DFT results

r²SCAN+rVV10 predicts that Cs2ThSe3 [C2/m] has a hole effective mass mh* at 17° from [100] of 0.93 m₀, a b-axis hole effective mass of 1.6 m₀ and a mh at 17° to the (001) plane normal of 5.0 m₀.

r²SCAN+rVV10 gives ordered Sr0.5Ca0.5Se [P63/mmc] a hole effective mass in the ab plane of 2.3 m₀ and a mh* along c of 0.22 m₀.